We ran RPBE//rev-vdW-DF2 on the surface step CCCH2O* + O* → CCCHO* + OH* on the (100) face of iridium and found that its activation energy E_a (reference: reactants adsorbed separately) is 1.22 eV.
We ran optB88-vdW//rev-vdW-DF2 on the reaction Ru(dmpd)2* + O* → Ru(dmpd)* + CH3C(CH2)CHC(CH3)CH2O* on Ru(0001) precovered with 5.0 O per nm² (1.59 nm² cell, dmpd: 2,4-dimethylpentadienyl) (remark: the same calculation in rev-vdW-DF2 missed its lab check on clean surfaces' barriers; the barrier may be far too high, as the path may not begin at the reactant's lowest pose; the path may rise further; only an estimate, as no saddle converged) and found that its activation energy E_a (reference: reactants adsorbed separately) is 1.01 eV.